clean Ru(0001) surface, TiCl4 adsorbed on a full inhibitor layer of aniline (bound by aniline → C6H6N* + ½ H2; 1.9 per nm²), 1.57 nm² cell, gas at 10 Pa / transition-state theory on optB88-vdW//r²SCAN+rVV10 (remark: not checked against measurements; with estimated vibrations) / log10 θ_eq of the intact molecule at 250 °C, neglecting reactions: 0.0
clean W(110) surface, tricarbonyl(trimethylenemethane)ruthenium adsorbed on a full inhibitor layer of acetylacetone (enol) (bound by Hacac → C5H7O2* + ½ H2; 2.7 per nm²), less one molecule per cell,, 1.48 nm² cell, gas at 10 Pa / transition-state theory on rev-vdW-DF2//r²SCAN+rVV10 (remark: not checked against measurements; with estimated vibrations) / log10 θ_eq of the intact molecule at 250 °C, neglecting reactions: 0.0
amorphous Al₂O₃ film surface with an areal OH density of 7.2/nm², Mo(CO)6 adsorbed on a full inhibitor layer of aniline (bound by aniline + OH* → C6H6N* + H2O; 4.5 per nm²), less one molecule per cell,, 1.11 nm² cell, gas at 10 Pa / transition-state theory on HSE06-D3(BJ)//r²SCAN+rVV10 (remark: not checked against measurements; one patch of a glass that a learned potential made; the slab has a lower form; with estimated vibrations) / log10 θ_eq of the intact molecule at 250 °C, neglecting reactions: -7.9
amorphous SiO2 with 4.1 OH per nm², bis(cyclopentadienyl)dimethylhafnium adsorbed on a full inhibitor layer of butylphosphonic acid (bound by BuPO3H2 + OH* → PC4H10O3* + H2O; 3.4 per nm²), 1.45 nm² cell, gas at 10 Pa / transition-state theory on r²SCAN+rVV10 (remark: not checked against measurements; one patch of a glass that a learned potential made; the slab has a lower form; with estimated vibrations) / log10 θ_eq of the intact molecule at 250 °C, neglecting reactions: -7.8
amorphous Si₃N₄ surface with 4.3 NH₂ nm⁻² and 4.3 NH nm⁻², (cyclopentadienyl)tris(dimethylamido)hafnium adsorbed on a full inhibitor layer of acetic acid (bound by AcOH + NH2* → C2H3O2* + NH3; 4.3 per nm²), less one molecule per cell,, 1.16 nm² cell, gas at 10 Pa / transition-state theory on optB88-vdW//r²SCAN+rVV10 (remark: not checked against measurements; one patch of a glass that a learned potential made; the slab has a lower form; with estimated vibrations) / log10 θ_eq of the intact molecule at 250 °C, neglecting reactions: -5.0
amorphous HfO₂ film surface with an areal OH density of 6.7/nm², H2O adsorbed on a full inhibitor layer of 3-hexyne (bound by hexyne + H* → C6H11*; 2.5 per nm²), 1.19 nm² cell, gas at 10 Pa / transition-state theory on HSE06-D3(BJ)//r²SCAN+rVV10 (remark: r2SCAN+rVV10 missed its lab check on layers' densities and losses; one patch of a glass that a learned potential made) / log10 θ_eq of the intact molecule at 250 °C, neglecting reactions: -4.3